{"formula": "(110) Mg2Cr2O7 surface", "sg": "C2/m", "case": "film thickness 9.9 Å", "xc": "LDA", "magnetic moment [μB per atom]": 0.18}
{"formula": "Cs2ZrBr5I", "sg": "I4mm", "case": "neutral lithium at an interstitial site (Li(i)), 36-atom cell, chemical potentials of the pure elements", "xc": "PBEsol", "formation energy [eV]": -0.71}
{"formula": "LaY5Sn3N2", "sg": "Imm2", "xc": "r2SCAN", "mean distance from Y to its nearest neighbour [Å]": 2.346}
{"formula": "(010) Ti4Mo surface", "sg": "P21/m", "case": "film thickness 6.5 Å", "xc": "PBEsol", "surface energy [J/m²]": 2.11}
{"formula": "(100) K2CuVS4 surface", "sg": "Fddd", "case": "film thickness 6.7 Å", "xc": "PBEsol", "largest spin moment on one atom [μB]": 1.775}
{"formula": "BaSr2FeO5", "case": "thin film exposing the (010) face, around 12 Å in thickness, indices relative to the ordered structure's axes, outermost O exchanged for Se", "xc": "r2SCAN", "remark": "doubtful", "work function [eV]": 4.26}
{"formula": "Sc4Ir2Rh", "sg": "R-3m", "case": "(10-11) surface, 7.6 Å film", "xc": "HSE06", "remark": "doubtful: it includes the strain energy of another functional's geometry", "surface energy [J/m²]": 1.74}
{"formula": "Pt3Se4", "sg": "I41/amd", "xc": "TM", "density of states within about 0.4 eV of the Fermi level [states/eV per atom]": 0.341}
{"formula": "TiNb2TaC4", "sg": "P4/mmm", "case": "zirconium substitutional on tantalum (Zr(Ta)), 1 in every 4 substituted", "xc": "GAM", "density of states within about 0.4 eV of the Fermi level [states/eV per atom]": 0.339}
{"formula": "K2MnReF12", "sg": "R-3m", "xc": "MS-PBEl", "largest spin moment on one atom [μB]": 2.713}
{"formula": "K2P2O5F2", "sg": "C2/c", "case": "neutral copper at an interstitial site (Cu(i)), 44 atoms per supercell", "xc": "r2SCAN", "largest shift of a host atom [Å]": 0.631}
{"formula": "Ba3In2AsP3", "sg": "Cm", "xc": "SevenNet-0 (machine-learned potential)", "formation energy [eV per atom]": -0.81}
{"formula": "Cu2Al", "sg": "Cmcm", "case": "(001) surface, 8.5 Å film", "xc": "PBEsol", "work function [eV]": 4.76}
{"formula": "AsO2", "sg": "Pnma", "case": "nanosheet, number of layers: 2", "xc": "LDA", "electron affinity [eV]": 5.15}
{"formula": "MgLa2Pt3Zn4", "sg": "C222", "case": "Hg substituting for Zn (site 1 of 3), 1 in 12", "xc": "r2SCAN", "lattice constant a [Å]": 5.787, "lattice constant b [Å]": 5.787, "lattice constant c [Å]": 11.92, "mean distance from the doped site to its 8 nearest neighbours [Å]": 2.843, "change in volume per atom [%]": 1.237}
{"formula": "(111) L12 TaRh3 surface", "sg": "Pm-3m", "case": "film thickness 17.8 Å", "xc": "N12-SX", "work function [eV]": 4.78}
{"formula": "Ir2Zn2Ga", "sg": "P4/mbm", "case": "tin substitutional on zinc (Sn(Zn)), 1 in every 12 substituted", "xc": "r2SCAN", "lattice constant a [Å]": 6.304, "lattice constant c [Å]": 3.899, "mean distance from the doped site to its 15 nearest neighbours [Å]": 3.034, "change in volume per atom [%]": 1.354}
{"formula": "Ba2GeO4", "sg": "I4/mmm", "case": "sodium substitutional on barium (Na(Ba)), 1 in every 10 substituted", "xc": "revTPSS", "net spin moment of the cell [μB]": 0.979, "largest spin moment on one atom [μB]": 0.051}
{"formula": "Ti2In2N", "sg": "R-3m", "case": "neutral oxygen at an interstitial site (O(i)), 35 atoms per supercell", "xc": "r2SCAN", "density of states within about 0.4 eV of the Fermi level [states/eV per atom]": 0.486}
{"formula": "CoPdPt3Ni4", "sg": "Fmm2", "xc": "PBEsol", "magnetic moment [μB per atom]": 0.69}
{"formula": "(10-10) YScPt surface", "sg": "P-62m", "case": "film thickness 18.3 Å", "xc": "HSE06", "density of states within about 0.2 eV of the Fermi level [states/eV per atom]": 0.782}
{"formula": "MgC2", "sg": "P42/mnm", "case": "selenium substitutional on carbon (Se(C)), 1 in every 32 substituted", "xc": "GW (G₀W₀@r²SCAN)", "computed gap between filled and empty levels [eV]": 1.784}
{"formula": "HfPtGe", "sg": "Pnma", "case": "neutral interstitial platinum (Pt(i)), 24 atoms per supercell", "xc": "r2SCAN", "largest shift of a host atom [Å]": 0.573}
{"formula": "YCuS2", "sg": "Pnma", "case": "selenium substitutional on sulfur (Se(S)) (4-fold site), 1 in every 16 substituted", "xc": "WC", "remark": "doubtful: it includes the strain energy of another functional's geometry", "substitution energy [eV]": 0.51}
{"formula": "(11-20) CuInSn surface", "sg": "R-3m", "case": "film thickness 4.5 Å", "xc": "PBEsol", "work function [eV]": 4.21}
{"formula": "(111) antifluorite Mg2C surface", "case": "film thickness 15.7 Å", "xc": "r2SCAN", "ionization energy [eV]": 3.01}
{"formula": "Ni4Zn", "sg": "R-3m", "xc": "PBEsol+SOC", "remark": "doubtful", "magnetic moment [μB per atom]": 0.37}
{"formula": "In2GaPAs2", "sg": "Pm", "xc": "PBEsol", "bulk modulus [GPa]": 62}
{"formula": "Co2Ni3PtCu8", "sg": "C2", "xc": "MACE-MPA-0 (machine-learned potential)", "formation energy [eV per atom]": 0.05}
{"formula": "In7GaP4As4", "sg": "Pmm2", "case": "neutral oxygen at an interstitial site (O(i)), 32-atom cell, chemical potentials of the pure elements", "xc": "PBEsol+D3(BJ)", "remark": "doubtful: it includes the strain energy of another functional's geometry", "formation energy [eV]": -1.66}
{"formula": "(100) LiNbWO6 surface", "sg": "P-421m", "case": "film thickness 9.4 Å", "xc": "optPBE-vdW", "remark": "doubtful: it includes the strain energy of another functional's geometry", "surface energy [J/m²]": 0.91}
{"formula": "(110) Mg2RhAu surface", "sg": "P4/mmm", "case": "film thickness 6.9 Å", "xc": "r²SCAN+D3(BJ)-ATM", "density of states within about 0.2 eV of the Fermi level [states/eV per atom]": 0.408}